Task: estimate the DFT (r2SCAN) result for K₄Er₃ScO₈ in R-3m.
Answer: CBM effective mass 0.82 mₑ

Task: estimate the DFT (r2SCAN) result for ordered Cd₀.₅Zn₀.₅S in Cm.
Answer: CBM effective mass 0.18 mₑ

Q: What does DFT (r2SCAN) give for LiIO₂F₂ in Cmcm?
A: The CBM effective mass is 1.40 mₑ.

Task: estimate the DFT (r2SCAN) result for GdSb₂O₄I in P4/mmm.
Answer: CBM effective mass 0.23 mₑ

Q: What does r2SCAN+U give for Fe₂VO₄ in C2/m?
A: The CBM effective mass is 6.50 mₑ.

Q: What does DFT (r2SCAN) give for K₂ThO₃ in C2/m?
A: The CBM effective mass is 0.52 mₑ.

Task: estimate the r2SCAN+rVV10 result for N₂S₃Cl₂ in P2₁.
Answer: CBM effective mass 1.60 mₑ

Task: estimate the DFT (r2SCAN) result for AgAuO₂ in P2₁/c.
Answer: CBM effective mass 0.72 mₑ